Q: What does r2SCAN with HSE06 band edges give for W on Sb's site in Ba2ScSbO6 (Fm-3m) (in the growth that favours it most)?
A: The formation energy (EF = Eg/2) is -0.35 eV.

Q: What does r2SCAN with HSE06 band edges give for antisite barium on the gold sublattice (Ba_Au) in Au1 Ba1 F1 S1 (Cmme) (under the most favorable growth conditions for the defect) (remark: further charges may be stable)?
A: The formation energy (EF = Eg/2) is 2.46 eV.

Task: estimate the r2SCAN with HSE06 band edges result for a lanthanum-for-bismuth substitution (La_Bi) in Bi2 O6 Se1 (Ccce) (in equilibrium with the host's decomposition products).
Answer: formation energy (EF = Eg/2) 0.15 eV

Q: What does r2SCAN with HSE06 band edges give for an iron-for-hafnium substitution (Fe_Hf) in Hf2 N2 O1 (P1) (Wyck. 1a, frac. coords. 0.04 0.25 0.78, most defect-favoring growth limit) (remark: further charges may be stable)?
A: The formation energy (EF = Eg/2) is 2.78 eV.

Q: What does r2SCAN with HSE06 band edges give for Pb on Bi's site in BiMg2O2(PO4) (Pnma) (in the growth that favours it most)?
A: The formation energy (EF = Eg/2) is 0.21 eV.

Q: What does r2SCAN with HSE06 band edges give for an aluminum-for-hafnium substitution (Al_Hf) in B2 Ba1 Hf1 O6 (R-3c) (under the most favorable growth conditions for the defect) (remark: further charges may be stable)?
A: The formation energy (EF = Eg/2) is -0.31 eV.

Q: What does r2SCAN with HSE06 band edges give for an antimony-for-germanium substitution (Sb_Ge) in Ba1 F4 Ge1 O1 (Pbcm) (under the most favorable growth conditions for the defect)?
A: The formation energy (EF = Eg/2) is 0.47 eV.

Q: What does r2SCAN with HSE06 band edges give for antisite niobium on the antimony sublattice (Nb_Sb) in Ba1 Nb1 O6 Sb1 (P-31c) (under the most favorable growth conditions for the defect) (remark: Its formation energy is below zero at every Fermi level, so either the crystal takes up this defect in bulk, or a competing phase that would limit it isn't listed)?
A: The formation energy (EF = Eg/2) is -0.40 eV.

Q: What does r2SCAN with HSE06 band edges give for a niobium-for-titanium substitution (Nb_Ti) in O8 Sr6 Ti1 (Fm-3m) (under the most favorable growth conditions for the defect) (remark: further charges may be stable)?
A: The formation energy (EF = Eg/2) is -2.19 eV.

Q: What does r2SCAN with HSE06 band edges give for a germanium-for-boron substitution (Ge_B) in B10 H4 K4 O19 (C2/c) (8f site at (0.04, 0.34, 0.83), most favorable growth conditions for the defect)?
A: The formation energy (EF = Eg/2) is 1.71 eV.

Task: estimate the r2SCAN with HSE06 band edges result for an aluminum-for-germanium substitution (Al_Ge) in Ga2 Ge1 Na2 O6 (C2/m) (under the most favorable growth conditions for the defect) (remark: further charges may be stable).
Answer: formation energy (EF = Eg/2) 0.64 eV

Q: What does r2SCAN with HSE06 band edges give for a lanthanum-for-barium substitution (La_Ba) in aragonite-type barium carbonate (under the most favorable growth conditions for the defect) (remark: further charges may be stable)?
A: The formation energy (EF = Eg/2) is 0.21 eV.

Task: estimate the r2SCAN with HSE06 band edges result for the barium self-interstitial (Ba_i) in Ba1 Hf1 O8 P2 (C2/m) (under the most favorable growth conditions for the defect) (remark: further charges may be stable).
Answer: formation energy (EF = Eg/2) 0.91 eV

Q: What does r2SCAN with HSE06 band edges give for interstitial Sn in rutile SnO2 (P42/mnm) (in the growth that favours it most) (remark: further charges may be stable)?
A: The formation energy (EF = Eg/2) is 0.52 eV.

Q: What does r2SCAN with HSE06 band edges give for a niobium-for-zirconium substitution (Nb_Zr) in Ca2 O4 Zr1 (Pbam) (under the most favorable growth conditions for the defect)?
A: The formation energy (EF = Eg/2) is -0.80 eV.

Q: What does r2SCAN with HSE06 band edges give for Zr on Hf's site in Ca3HfZr2N6 (C2/m) (in the growth that favours it most)?
A: The formation energy (EF = Eg/2) is -0.01 eV.

Q: What does r2SCAN with HSE06 band edges give for antisite hafnium on the calcium sublattice (Hf_Ca) in Ca6 Hf1 O8 (Fm-3m) (under the most favorable growth conditions for the defect)?
A: The formation energy (EF = Eg/2) is -1.77 eV.

Task: estimate the r2SCAN with HSE06 band edges result for an aluminum-for-zinc substitution (Al_Zn) in Cd1 Mg6 O8 Zn1 (P4/mmm) (under the most favorable growth conditions for the defect) (remark: further charges may be stable).
Answer: formation energy (EF = Eg/2) 0.25 eV

Q: What does r2SCAN+rVV10 with HSE06 band edges give for a manganese-for-indium substitution (Mn_In) in Ag1 In1 S1 Te1 (Cc) (under the most favorable growth conditions for the defect) (remark: further charges may be stable)?
A: The formation energy (EF = Eg/2) is 0.82 eV.

Task: estimate the r2SCAN with HSE06 band edges result for interstitial Ti in Ga4TiO8 (C2/m) (in the growth that favours it most) (remark: further charges may be stable).
Answer: formation energy (EF = Eg/2) -1.65 eV

Task: estimate the r2SCAN with HSE06 band edges result for antisite titanium on the strontium sublattice (Ti_Sr) in O9 P2 Sr2 Ti1 (Cc) (Wyck. 4a, frac. coords. 0 0.38 0.5, most defect-favoring growth limit) (remark: further charges may be stable).
Answer: formation energy (EF = Eg/2) 0.05 eV

Task: estimate the r2SCAN with HSE06 band edges result for a nickel-for-titanium substitution (Ni_Ti) in tetragonal strontium titanium trioxide (I4/mcm) (under the most favorable growth conditions for the defect) (remark: further charges may be stable; By its imaginary polar vibration the perfect crystal would distort at 0 K, and these numbers are for the undistorted form).
Answer: formation energy (EF = Eg/2) 0.22 eV

Q: What does r2SCAN with HSE06 band edges give for a magnesium-for-lutetium substitution (Mg_Lu) in tetragonal scheelite lutetium orthoniobate (under the most favorable growth conditions for the defect)?
A: The formation energy (EF = Eg/2) is 0.61 eV.

Q: What does r2SCAN with HSE06 band edges give for Na on Ba's site in NiAs-type BaO (P63/mmc) (in the growth that favours it most)?
A: The formation energy (EF = Eg/2) is -0.17 eV.

Q: What does r2SCAN with HSE06 band edges give for an antimony-for-tin substitution (Sb_Sn) in Hf3 O8 Sn1 (P2) (under the most favorable growth conditions for the defect)?
A: The formation energy (EF = Eg/2) is -0.45 eV.

Task: estimate the r2SCAN with HSE06 band edges result for Al on Ti's site in Ba2Ti4O9F2 (C2/m) (site 4i at 0.17 0 0.23, in the growth that favours it most) (remark: further charges may be stable).
Answer: formation energy (EF = Eg/2) 0.98 eV

Q: What does r2SCAN with HSE06 band edges give for W on V's site in epsilon-Ag2V4O11 (C2/m) (site 4i at 0.15 0 0.15, in equilibrium with the phases into which the crystal would decompose) (remark: further charges may be stable)?
A: The formation energy (EF = Eg/2) is -0.60 eV.

Task: estimate the r2SCAN with HSE06 band edges result for Cl on O's site in Li4WO5 (P-1) (site 2i at 0.28 0.01 0.25, in the growth that favours it most) (remark: further charges may be stable).
Answer: formation energy (EF = Eg/2) 0.69 eV

Q: What does r2SCAN with HSE06 band edges give for antisite barium on the zirconium sublattice (Ba_Zr) in cubic barium zirconium oxide (under the most favorable growth conditions for the defect) (remark: further charges may be stable)?
A: The formation energy (EF = Eg/2) is 2.53 eV.

Task: estimate the r2SCAN with HSE06 band edges result for a fluorine-for-oxygen substitution (F_O) in beta-hafnium molybdate (C2/c) (8f site at (0.09, 0.11, 0.58), most favorable growth conditions for the defect) (remark: further charges may be stable).
Answer: formation energy (EF = Eg/2) 0.03 eV

Task: estimate the r2SCAN with HSE06 band edges result for a molybdenum-for-tungsten substitution (Mo_W) in γ-tungstia (site 4e, (x, y, z) = (0.47, 0.53, 0.72), μ limit with the lowest defect E_form).
Answer: formation energy (EF = Eg/2) 0.05 eV

Q: What does r2SCAN with HSE06 band edges give for Mg on In's site in Ba3In2O6 (I4/mmm) (in the growth that favours it most)?
A: The formation energy (EF = Eg/2) is 0.63 eV.